According to r²SCAN, WTi2VC4 [R3m] has a density of states within about 0.2 eV of the Fermi level of 0.410 states/eV per atom. According to HSE06, a (101̄0) slab of MgCu₅ [R32] (7.8 Å film) has a density of states within about 0.2 eV of the Fermi level of 0.260 states/eV per atom. At the HSE06 level, CrMnIrSi [F4̄3m] (remark: doubtful) shows a density of states within about 0.2 eV of the Fermi level of 0.360 states/eV per atom, a spin polarisation near the Fermi level of 71.05 % and a largest spin moment on one atom of 3.899 μB. At the LDA level, Y4Ga2O [I4/mmm] shows a density of states within about 0.2 eV of the Fermi level of 0.533 states/eV per atom. According to HSE06, a (110) film of AuAg6Zn2 (about 11 Å thick (on the ordered crystal's own axes), with Cu for the outermost Ag) has a density of states within about 0.2 eV of the Fermi level of 0.218 states/eV per atom. According to r2SCAN+SOC, Sc₂Pt₂Ga [Immm] has a density of states within about 0.2 eV of the Fermi level of 0.539 states/eV per atom. At the PBEsol level, a thin film exposing the (100) face of Zr₃Ga₃Al (about 10 Å thick (on the ordered crystal's own axes), with In for the outermost Al) shows a density of states within about 0.2 eV of the Fermi level of 0.471 states/eV per atom. According to LDA, a sheet of HfTiSSe3 [Pm] (2 layers) has a density of states within about 0.2 eV of the Fermi level of 0.166 states/eV per atom. At the r²SCAN level, a (010) slab of RuIrCo₃ [Imm2] (3.5 Å film) shows a density of states within about 0.2 eV of the Fermi level of 0.934 states/eV per atom, a spin polarisation near the Fermi level of -2.66 % and a largest spin moment on one atom of 1.965 μB. At the LDA level, a (001) slab of Sc₂Ti₂Sn₂N [I4/mmm] (22.1 Å film) shows a density of states within about 0.2 eV of the Fermi level of 0.762 states/eV per atom. At the BEEF-vdW level, the (110) surface of CaY8 [I4/mmm] (7.5 Å film) shows a density of states within about 0.2 eV of the Fermi level of 2.570 states/eV per atom. According to PBEsol, a thin film exposing the (001) face of LaIrGe₂ (about 9 Å thick) has a density of states within about 0.2 eV of the Fermi level of 0.613 states/eV per atom. According to PBEsol, a (110) slab of Fe₂PtPd [P4/mmm] (7.6 Å film) has a density of states within about 0.2 eV of the Fermi level of 1.006 states/eV per atom, a spin polarisation near the Fermi level of -61.40 % and a largest spin moment on one atom of 3.176 μB. At the PBEsol level, Co₄Ni₃ [Immm] shows a density of states within about 0.2 eV of the Fermi level of 1.056 states/eV per atom, a spin polarisation near the Fermi level of -71.15 %, a shear modulus (Hill average) of 118.9 GPa, a Young's modulus (Hill average) of 305.6 GPa, a largest spin moment on one atom of 1.705 μB and a Poisson's ratio (Hill average) of 0.285. According to LDA, a (100) slab of CaPdAlSi₂ [I4̄m2] (8.1 Å film) (remark: doubtful) has a density of states within about 0.2 eV of the Fermi level of 0.363 states/eV per atom. According to r2SCAN+SOC, the (010) surface of IrIn [C2/m] (6.7 Å film) has a density of states within about 0.2 eV of the Fermi level of 0.722 states/eV per atom. According to HSE06, a (100) slab of Pt₅Zn₂Al [Pbam] (5.4 Å film) (remark: doubtful) has a density of states within about 0.2 eV of the Fermi level of 0.283 states/eV per atom. According to r2SCAN+SOC, a (110) slab of MoPt₄ [I4/mmm] (3.9 Å film) has a density of states within about 0.2 eV of the Fermi level of 1.188 states/eV per atom. According to WC, a (101) slab of VCu₂ [I4/mmm] (9.8 Å film) has a density of states within about 0.2 eV of the Fermi level of 0.966 states/eV per atom. At the rev-vdW-DF2 level, a (110) slab of Rh₄Cu [I4/m] (12.6 Å film) shows a density of states within about 0.2 eV of the Fermi level of 1.360 states/eV per atom. At the LDA level, a (001) film of IrPt (about 8 Å thick, with Co for the outermost Ir) shows a density of states within about 0.2 eV of the Fermi level of 1.822 states/eV per atom, a spin polarisation near the Fermi level of -29.93 % and a largest spin moment on one atom of 1.743 μB. At the LDA level, In₄Bi [C2/m] shows a density of states within about 0.2 eV of the Fermi level of 0.452 states/eV per atom. At the PBEsol level, a thin film exposing the (101̄0) face of Sr₂CaAg₆ (about 7 Å thick ({11-20} on the underlying hexagonal axes)) (remark: doubtful: the k-mesh, or the interpolation on it, may be too coarse) shows a density of states within about 0.2 eV of the Fermi level of 0.337 states/eV per atom. According to HSE06, a (001) slab of Pd₃PtGe₂ [C2/c] (3.8 Å film) has a density of states within about 0.2 eV of the Fermi level of 0.328 states/eV per atom.